compound & symmetry & case & functional & result \\
\hline
Ag2SbGaO4 & P-3m1 & - & r2SCAN & lowest optical phonon at the zone centre (negative if imaginary) -56.44 cm⁻¹ \\
Ti2Au3 & C2/m & - & PBEsol & lowest optical phonon at the zone centre (negative if imaginary) 89.74 cm⁻¹ \\
Al2PSb & I-42d & - & PBEsol & lowest optical phonon at the zone centre (negative if imaginary) 79.10 cm⁻¹; mean lattice thermal conductivity at 300 K 25.06 W/(m K); lattice thermal conductivity across the c axis at 300 K 25.96 W/(m K); lattice thermal conductivity along the c axis at 300 K 23.26 W/(m K); mean lattice thermal conductivity at 300 K with a single isotope of each element 25.33 W/(m K) \\
Sc3AlGeO8 & Cm & - & MACE-MPA-0+D3(BJ) (machine-learned potential) & lowest optical phonon at the zone centre (negative if imaginary) 97.65 cm⁻¹ \\
NbMnFeSn & F-43m & - & PBEsol & lowest optical phonon at the zone centre (negative if imaginary) 180.8 cm⁻¹ \\
MgLu2IrO6 & R-3 & at the lattice parameters of MgLu2CoO6 & SevenNet-l3i5 (machine-learned potential) & lowest optical phonon at the zone centre (negative if imaginary) 82.60 cm⁻¹ \\
Pb2MgSSe2 & Imm2 & - & PBEsol & lowest optical phonon at the zone centre (negative if imaginary) 39.98 cm⁻¹ \\
Ce2N2Te & P-3m1 & - & r2SCAN & lowest optical phonon at the zone centre (negative if imaginary) 97.54 cm⁻¹ \\
Al5P3As2 & R3m & biaxial ε_∥ = +1.2%, (0001) plane & r2SCAN & lowest optical phonon at the zone centre (negative if imaginary) 60.87 cm⁻¹; mean lattice thermal conductivity at 300 K 51.82 W/(m K); lattice thermal conductivity across the c axis at 300 K 61.95 W/(m K); mean lattice thermal conductivity at 300 K with a single isotope of each element 51.82 W/(m K) \\
BaMgAg2V2O8 & P-3 & uniaxial ε_[1-100] = +2.25%, ε_⊥ = 0 & r2SCAN & lowest optical phonon at the zone centre (negative if imaginary) 42.04 cm⁻¹ \\
W2GeSi3 & C2 & - & MACE-MPA-0 (machine-learned potential) & lowest optical phonon at the zone centre (negative if imaginary) 111.8 cm⁻¹ \\
NiPtH6 & R-3 & - & SevenNet-l3i5 (machine-learned potential) & lowest optical phonon at the zone centre (negative if imaginary) -521.7 cm⁻¹ \\
AlB2-type CrB2 & P6/mmm & biaxial ε_∥ = +1.5%, (11-20) plane & SOGGA & lowest optical phonon at the zone centre (negative if imaginary) 414.3 cm⁻¹ \\
Zr3Mo & Immm & - & PBEsol & lowest optical phonon at the zone centre (negative if imaginary) -52.94 cm⁻¹ \\
Zn4Sn3GeN8 & P1 & pressurized to 10 GPa & HSE06 & lowest optical phonon at the zone centre (negative if imaginary) 104.4 cm⁻¹ \\
Li2TaNbO6 & Imm2 & - & MACE-MPA-0 (machine-learned potential) & lowest optical phonon at the zone centre (negative if imaginary) -124.5 cm⁻¹ \\